DFT results

Calculations on Pt3NiSi4 in Cmc21 with DFT (PBE) yield a density of states within about 0.4 eV of the Fermi level of 0.259 states/eV per atom.

Calculations on trigonal YAl₅N₆ in P3m1, No. 156 (under biaxial strain of +1.5% in the (112̄0) plane) with HSE06@PBE yield a computed smallest direct gap of 3.920 eV.

With PET-MAD-S 1.6 (machine-learned potential), we obtain for an atomically thin sheet of La₂GeBr₂ (in-plane strain: +1.6%, biaxial) an energy relative to the unstrained cell of 3.657 meV/atom and a mean in-plane stress, positive in tension of 1.056 N/m.

Calculations on trigonal InGaSb₂ in P3m1, No. 156 with DFT (PBEsol) yield a formation energy of -0.1 eV/atom.